Simulation summary

Within DFT (r2SCAN), Zr3SnO8 in P-43m, No. 215 is found to have a r2SCAN phonon thermal conductivity in the a direction at 300 K from Boltzmann transport theory of 4.03 W/(m·K), a κ_ph(300 K) parallel to b from the Peierls–Boltzmann equation at the r²SCAN level of 4.03 W/(m·K), a lattice thermal conductivity along [001] at 300 K obtained by solving the BTE with r2SCAN force constants of 4.03 W/(m·K), a Λ at κ_cum/κ_L = 0.5 (r2SCAN phonon BTE, 300 K) of 4.5 nm, a r2SCAN-BTE orientationally averaged lattice thermal conductivity at 300 K in the isotopically pure limit of 4.05 W/(m·K) and a four-phonon scattering fraction for heat-carrying modes at 300 K from the Boltzmann transport equation with r2SCAN of 13.6 %.
Er2Be2SiO7 in P-42_1m, No. 113 was studied in r2SCANh (remark: without LO-TO splitting), where its highest optical phonon frequency at Γ equals 1046 1/cm.